[r²SCAN] Ti47NiGe48 [Pm, No. 6]: volumetric mass density = 6.29 g/cc, cohesive energy (E_coh) = 4.88 eV/atom, density of states at the Fermi energy = 0.334 per eV per atom
[LDA] TiAl2Ge [I-4m2, No. 119]: volumetric mass density = 4.90 g/cc, energy above the convex hull of competing phases = 11 meV/atom, density of states at the Fermi energy = 0.28 per eV per atom
[r2SCAN+rVV10] CsBa6ScRu4O18 [P3m1, No. 156]: volumetric mass density = 6.15 g/cc, cohesive energy (E_coh) = 5.58 eV/atom
[r²SCAN] DyMn4Al8 [I4/mmm, No. 139]: volumetric mass density = 4.95 g/cc, energy above the convex hull of competing phases = -10 meV/atom, density of states at the Fermi energy = 0.30 per eV per atom
[r2SCAN+U+rVV10] BaCu3O4 [Cmmm, No. 65]: volumetric mass density = 5.55 g/cc, energy above the convex hull of competing phases = 24 meV/atom
[r²SCAN] L10 PdHg: volumetric mass density = 14.57 g/cc, energy above the convex hull of competing phases = -24 meV/atom, cohesive energy (E_coh) = 2.51 eV/atom, density of states at the Fermi energy = 0.25 per eV per atom; vs experiment: density = 15.09 g/cm³ (potarite, calculated from cell, X-ray)
[r²SCAN] TiPt12In3 [P4/mmm, No. 123]: volumetric mass density = 17.86 g/cc, energy above the convex hull of competing phases = 0 meV/atom, cohesive energy (E_coh) = 5.58 eV/atom, density of states at the Fermi energy = 0.68 per eV per atom
[r²SCAN] K4CaI6 [R-3c, No. 167]: volumetric mass density = 3.35 g/cc, energy above the convex hull of competing phases = 13 meV/atom, cohesive energy (E_coh) = 2.92 eV/atom
[r²SCAN] CaYNi4 [F-43m, No. 216]: volumetric mass density = 6.71 g/cc, energy above the convex hull of competing phases = 29 meV/atom, cohesive energy (E_coh) = 4.38 eV/atom, density of states at the Fermi energy = 0.96 per eV per atom
[r²SCAN] BaAg2SnS4 [I222, No. 23]: volumetric mass density = 4.90 g/cc, energy above the convex hull of competing phases = -45 meV/atom, cohesive energy (E_coh) = 3.77 eV/atom; vs experiment: density = 5.003 g/cm³ (orthorhombic, single crystal, X-ray density)
[r²SCAN] CaCu2HfO4 [Pnnm, No. 58]: volumetric mass density = 6.01 g/cc, energy above the convex hull of competing phases = 70 meV/atom, cohesive energy (E_coh) = 5.86 eV/atom
[r²SCAN] enargite-type copper thiophosphate: volumetric mass density = 4.24 g/cc, energy above the convex hull of competing phases = -63 meV/atom, cohesive energy (E_coh) = 3.72 eV/atom
[r²SCAN] CsCuAl2S4 [Ima2, No. 46]: volumetric mass density = 2.78 g/cc, cohesive energy (E_coh) = 4.16 eV/atom
[r2SCAN+U+rVV10] BaNi7Co2O18 [C2/m, No. 12]: volumetric mass density = 4.23 g/cc, energy above the convex hull of competing phases = 104 meV/atom
[r²SCAN] Mg3Ga2Te4O18 [P321, No. 150]: volumetric mass density = 5.56 g/cc, energy above the convex hull of competing phases = 49 meV/atom, cohesive energy (E_coh) = 4.32 eV/atom
[r²SCAN] Zr2Ge3 [Pmmn, No. 59]: volumetric mass density = 7.14 g/cc, energy above the convex hull of competing phases = 57 meV/atom, cohesive energy (E_coh) = 5.27 eV/atom, density of states at the Fermi energy = 0.34 per eV per atom
[r²SCAN] Tl2HfO3 [Cmcm, No. 63]: volumetric mass density = 8.01 g/cc, energy above the convex hull of competing phases = 68 meV/atom, cohesive energy (E_coh) = 5.34 eV/atom
[r2SCAN+rVV10] KMg3Ti2Sb3O15 [P-3, No. 147]: volumetric mass density = 4.84 g/cc, energy above the convex hull of competing phases = 47 meV/atom, cohesive energy (E_coh) = 5.25 eV/atom
[r2SCAN+rVV10] cesium pertechnetate (CsTcO4) [Pbcn, No. 60]: volumetric mass density = 4.00 g/cc, energy above the convex hull of competing phases = 24 meV/atom, cohesive energy (E_coh) = 4.99 eV/atom
[r²SCAN] CaLa2Ga [P4/mmm]: volumetric mass density = 5.28 g/cc, energy above the convex hull of competing phases = 158 meV/atom, cohesive energy (E_coh) = 3.43 eV/atom, density of states at the Fermi energy = 0.91 per eV per atom
[r²SCAN] Zr21Si6C6N22 [R-3m, No. 166]: volumetric mass density = 6.36 g/cc, energy above the convex hull of competing phases = 39 meV/atom, cohesive energy (E_coh) = 6.99 eV/atom, density of states at the Fermi energy = 0.08 per eV per atom
[r2SCANh] Ca15Sc(BO3)(SeO3)15 [P1, No. 1]: volumetric mass density = 3.90 g/cc
[r2SCAN+rVV10] Cs12Mg11OsCl36 [P-31m, No. 162]: volumetric mass density = 3.39 g/cc, energy above the convex hull of competing phases = 28 meV/atom, cohesive energy (E_coh) = 3.65 eV/atom
[r2SCANh] InAlO2 [R-3m, No. 166]: volumetric mass density = 6.22 g/cc, energy above the convex hull of competing phases = 71 meV/atom